{"compound": "Mn3Al(1 1 0) slab", "space_group": "Fm-3m, no. 225", "system": "4.0 Å slab", "method": "PBE", "remark": "not the ground state; doubtful: the reference from which the result counts may be unsound", "γ_surf [J/m²]": 1.8}
{"compound": "CdSnPAs", "space_group": "R3m", "method": "PET-OMAD-S (machine-learned potential)", "elastic constant C44 [GPa]": 18.54}